Crystal  Symmetry  Functional  Lowest optical phonon at the zone centre (negative if imaginary) [cm⁻¹]
MoAlSb  I4mm, No. 107  PET-OMAD-S (machine-learned potential)  182.7
Cs2Na3LiSbAs  Pm, No. 6  PET-OMat-S (machine-learned potential)  28.69